DFT results

Compound & System & Method & Remark & Result \\
\hline
c-BAs & antimony on the boron site, charge +2, atom: As with 3 B at 2.05 Å and 1 Sb at 2.46 Å, 2.5 Å from the defect & r2SCAN ΔSCF & such values missed their lab check & As 3d BE shift vs. pristine crystal 1.28 eV; As 3d BE shift due to initial-state effects, relative to the perfect lattice 1.41 eV; final-state relaxation contribution to the As 3d BE shift from the perfect-lattice value -0.13 eV \\
Al2O3 on (110)-oriented In0.5Ga0.5As & As atom (bonded to 2 Ga at 2.46 Å and 1 In at 2.67 Å; 2.5 Å from the defect's centre; 0.5 Å into the In0.5Ga0.5As from the interface) at a Ga dangling bond (backed by three As) (charge +1; 1.3 Å into the In0.5Ga0.5As from the interface) in a stack & HSE06 ΔSCF & atoms' shifts narrowly missed their lab check; one small model of the interface; the alloy is an ordered stand-in & As 3d binding energy shift with respect to the same atom without the defect 0.57 eV \\